DFT results

AlBiS4Sr (space group P21/m, monoclinic) by r²SCAN+rVV10 → gap slope with pressure -3.3 meV/GPa, calculated gap slope with log volume 0.11 eV, calculated least direct gap slope with log volume 1.54 eV, hydrostatic bulk modulus 33.5 GPa
GaNiRhZn (space group Pmmm, orthorhombic) by DFT (r2SCAN) → formation energy -0.48 eV per atom
BaCrSn2F8 (space group P-1) by r²SCAN+U+rVV10 → mean Bader basin volume (Ba) 22.0 Å³, mean Bader basin volume (Cr) 12.8 Å³, mean Bader basin volume (Sn) 20.6 Å³, mean Bader basin volume (F) 13.4 Å³
BrClHRb (space group Cm, monoclinic) by r²SCAN+rVV10 → volume 32.1 Å³ per atom
Br6InK3Na2 (space group C2/m, monoclinic) by r²SCAN+rVV10 shifted to the HSE06 gap → refractive index at long wavelengths 1.78, electronic permittivity 3.15, refractive index at 589 nm 1.83, birefringence at long wavelengths 0.017, birefringence at 589 nm 0.015, Abbe number 20
C2Ta3Zn (space group P63/mmc, hexagonal) by DFT (r2SCAN) → volume 13.2 Å³ per atom
Ag3TeS3 (space group P21/m) by DFT (r2SCAN) → formation energy -0.01 eV per atom
Sc3SeBr4Cl3 (space group P3m1) by r²SCAN+rVV10 → calculated least direct gap 2.86 eV
SbSc2Se (space group Pmmn, orthorhombic) by DFT (r2SCAN) (remark: metallic, and in good metals electrons carry most of the heat) → electronic thermal conductivity by Wiedemann Franz at 300 K 30 W/(m K), bulk over shear modulus 1.57, longitudinal sound speed 5.19 km/s, transverse sound speed 3.04 km/s, mean sound speed 3.38 km/s, Debye temperature 351 K, minimum lattice thermal conductivity 0.77 W/(m K)
Ba2CuRhO6 (space group C2/m) by hybrid DFT (HSE06) → calculated band gap 0.25 eV
ordered CuBr0.5Cl0.5 (space group I-42d, tetragonal) by hybrid DFT (HSE06) → calculated least direct gap 2.31 eV, calculated band gap with spin-orbit coupling 2.29 eV
CsI6ScSn (space group P312, trigonal) by r²SCAN+rVV10 shifted to the HSE06 gap → onset of direct absorption at 1 per μm 3.00 eV, calculated onset above band gap 0.01 eV, onset of direct absorption at 10 per μm 3.00 eV, direct absorption at 589 nm 0.00 per μm, efficiency of an ideal solar cell 0.5 μm thick by direct absorption 2.9 %